compound  case  method  remark  biaxial strain coefficient of the formation energy ((001) plane, tensile strain positive) in charge state +1, Fermi energy at the valence-band maximum [meV/%]  strain sensitivity of the defect formation energy under [100] uniaxial tensile stress, signed minimum over orientations (q = +1, Fermi level at VBM) [meV/%]  maximum strain derivative of the defect formation energy over orientations, uniaxial tension along [100], charge state +1, Fermi level at the VBM [meV/%]
α-Al2O3  indium-on-aluminum substitution, most stable configuration of each charge state  HSEsol  the supercell may bias an open shell's anisotropy; not checked against measurements  -241  -98  -78